Compound, Symmetry, System, Functional, Remark, Result
Ag2HgBr2I2, P1, -, PET-OMat-S (machine-learned potential), -, Voigt–Reuss–Hill shear modulus 4.64 GPa; E_VRH 12.11 GPa; Poisson's ratio ν_H in the Hill approximation 0.306; longitudinal acoustic velocity (polycrystalline average) 1.770 km/s; aggregate shear-wave velocity V_S 0.936 km/s; θ_D^el 93.31 K
HgZn2Te3, Cc, -, Stillinger-Weber (force field), -, Voigt–Reuss–Hill shear modulus 18.16 GPa; E_VRH 48.51 GPa; Poisson's ratio ν_H in the Hill approximation 0.336; longitudinal acoustic velocity (polycrystalline average) 3.342 km/s; aggregate shear-wave velocity V_S 1.661 km/s; θ_D^el 178.5 K
Sn2SiSSe5, P3m1, -, rVV10, -, Voigt–Reuss–Hill shear modulus 17.10 GPa; E_VRH 44.22 GPa; C11 95.93 GPa; C12 37.43 GPa; C13 17.96 GPa
Pt3Cu5, Cmmm, -, SevenNet-l3i5 (machine-learned potential), -, Voigt–Reuss–Hill shear modulus 53.92 GPa; E_VRH 146.0 GPa; Poisson's ratio ν_H in the Hill approximation 0.353; longitudinal acoustic velocity (polycrystalline average) 4.123 km/s; aggregate shear-wave velocity V_S 1.962 km/s; θ_D^el 276.8 K
Gd3SnN, Pm-3m, -, MACE-MPA-0 (machine-learned potential), -, Voigt–Reuss–Hill shear modulus 49.98 GPa; E_VRH 125.9 GPa; C11 151.6 GPa; C12 55.01 GPa; C44 51.14 GPa; Poisson's ratio ν_H in the Hill approximation 0.259
AgIn4AlSe8, P-42m, -, MACE-MPA-0+D3(BJ) (machine-learned potential), -, Voigt–Reuss–Hill shear modulus 14.77 GPa; E_VRH 38.75 GPa; C11 47.06 GPa; C12 29.00 GPa; C13 28.04 GPa; C33 44.62 GPa
Ti3NbC2N2, R3m, -, PET-OMat-S (machine-learned potential), -, Voigt–Reuss–Hill shear modulus 155.7 GPa; E_VRH 389.3 GPa; C11 461.1 GPa; C12 148.6 GPa; C13 169.2 GPa; C33 439.7 GPa
V6NiSn, Pm-3, -, SevenNet-l3i5 (machine-learned potential), -, Voigt–Reuss–Hill shear modulus 34.74 GPa; E_VRH 96.94 GPa; C11 185.4 GPa; C12 138.7 GPa; C44 45.30 GPa; Poisson's ratio ν_H in the Hill approximation 0.395
Y4Co2Sn5, C2/m, -, SevenNet-0 (machine-learned potential), -, Voigt–Reuss–Hill shear modulus 21.40 GPa; E_VRH 58.50 GPa; Poisson's ratio ν_H in the Hill approximation 0.366; longitudinal acoustic velocity (polycrystalline average) 3.866 km/s; aggregate shear-wave velocity V_S 1.775 km/s; θ_D^el 207.3 K
InAl3P3As, P3m1, -, GGA-PBEsol, -, Voigt–Reuss–Hill shear modulus 38.77 GPa; E_VRH 99.66 GPa; C11 133.8 GPa; C12 54.69 GPa; C13 40.92 GPa
Zr3Fe2Cu, Cmmm, -, EAM (force field), -, Voigt–Reuss–Hill shear modulus 51.95 GPa; E_VRH 138.1 GPa; Poisson's ratio ν_H in the Hill approximation 0.329; longitudinal acoustic velocity (polycrystalline average) 5.095 km/s; aggregate shear-wave velocity V_S 2.572 km/s; θ_D^el 342.0 K
Hf2Sn2C3O, R-3m, at p = 15 GPa, PET-OMAD-S (machine-learned potential), -, Voigt–Reuss–Hill shear modulus 121.2 GPa; E_VRH 310.4 GPa; C11 437.2 GPa; C12 152.3 GPa; C13 146.1 GPa; C33 369.9 GPa
PbO, Fm-3m, -, MACE-MPA-0 (machine-learned potential), -, Voigt–Reuss–Hill shear modulus 32.52 GPa; E_VRH 87.44 GPa; C11 151.2 GPa; C12 64.73 GPa; C44 26.85 GPa; Poisson's ratio ν_H in the Hill approximation 0.344
MgTaPt6, P4/mmm, -, SevenNet-0 (machine-learned potential), -, Voigt–Reuss–Hill shear modulus 49.13 GPa; E_VRH 135.7 GPa; C11 242.4 GPa; C12 160.8 GPa; C13 165.0 GPa; C33 248.9 GPa
CoPt3, P4/nmm, -, r²SCAN, doubtful, Voigt–Reuss–Hill shear modulus 74.18 GPa; E_VRH 202.7 GPa; C11 393.5 GPa; C12 138.4 GPa; C13 224.3 GPa; C33 318.5 GPa
CaIn2O4, Fd-3m, -, MACE-MPA-0 (machine-learned potential), -, Voigt–Reuss–Hill shear modulus 35.65 GPa; E_VRH 96.59 GPa; C11 136.0 GPa; C12 98.31 GPa; C44 54.55 GPa; Poisson's ratio ν_H in the Hill approximation 0.355